Simulation summary

| crystal | theory | remark | mean bond length [Å] | formation energy [eV/atom] |
|---|---|---|---|---|
| amorphous SrBSiON (14.8 at.% Sr, 14.4 at.% B, 11.9 at.% Si, 55.9 at.% O and 2.9 at.% N) | r2SCAN+rVV10 | a learned potential made the glass | 2.103 | -2.891 |
| amorphous BSiBaON (15.3 at.% B, 14 at.% Si, 12 at.% Ba, 50.5 at.% O and 8.2 at.% N) | r2SCAN+rVV10 | a learned potential made the glass | 2.173 | -2.674 |
| amorphous Si68Mg26B6 oxynitride with 65% N | r2SCAN+rVV10 | a learned potential made the glass | 1.818 | -1.700 |